{"compound": "Hf₄FeCuP₂", "space_group": "Pm", "system": "uniaxially strained by +3% along [001]", "method": "PET-OMat-S (machine-learned potential)", "V/N [Å³ per atom]": 16.7}